[DFT (PBEsol)] In₂AsSb [Pmm2]: bulk elastic modulus = 48 GPa
[DFT (PBEsol)] HfZrCN [Pmm2]: bulk elastic modulus = 254 GPa
[HSE06 hybrid DFT] PtAu2Zn3 [P4/mmm]: bulk elastic modulus = 135 GPa
[PET-MAD-S 1.6 (machine-learned potential)] WRh7 [Fm-3m]: bulk elastic modulus = 264 GPa
[MACE-MPA-0 (machine-learned potential)] Nb2CrFe [Fm-3m]: bulk elastic modulus = 212 GPa
[PET-OMat-S (machine-learned potential)] AuRhSe₂ [R3̄m]: bulk elastic modulus = 81 GPa
[PET-MAD-S 1.6 (machine-learned potential)] NaLi₃Sr₂Te₄ [Cm]: bulk elastic modulus = 30 GPa
[DFT (PBEsol)] Hf₂CrN [Immm]: bulk elastic modulus = 180 GPa
[DFT (PBEsol)] WCuAl₂ [P4/mmm]: bulk elastic modulus = 170 GPa
[DFT (PBEsol)] V₅Ni [Cmmm]: bulk elastic modulus = 206 GPa
[DFT (PBEsol)] Au₅In [P6̄2m]: bulk elastic modulus = 153 GPa
[AM05] HfNbO₄ [I4̄m2]: bulk elastic modulus = 178 GPa
[DFT (PBEsol)] YSc₃As₃S [Amm2]: bulk elastic modulus = 93 GPa
[rVV10] InGaTeS₂ [Cmc2₁]: bulk elastic modulus = 34 GPa
[r2SCAN meta-GGA] TiRuIrIn [F-43m]: bulk elastic modulus = 224 GPa
[MACE-MPA-0 (machine-learned potential)] Cs2Ag2SeTe [P-6m2]: bulk elastic modulus = 21 GPa
[PET-OMAD-S (machine-learned potential)] Pb₃SnTe₄ [R3̄m]: bulk elastic modulus = 40 GPa
[DFT (PBEsol)] HgCN₂ [I4̄2d]: bulk elastic modulus = 28 GPa
[DFT (PBEsol)] Ga₃BNP₃ [Amm2]: bulk elastic modulus = 117 GPa
[PET-OMat-S (machine-learned potential)] Hf₃NbC₂Si₂ [P3m1]: bulk elastic modulus = 170 GPa
[DFT (PBEsol)] Cd₅Hg₃S₈ [P3m1]: bulk elastic modulus = 61 GPa
[DFT (PBEsol)] Mg₄Pd₆SbAs [C2/m]: bulk elastic modulus = 119 GPa
[MACE-MPA-0 (machine-learned potential)] RbK4CuO2Se [P4/mmm]: bulk elastic modulus = 22 GPa
[PET-OMat-S (machine-learned potential)] BaIrRhC₂ [I4̄m2]: bulk elastic modulus = 121 GPa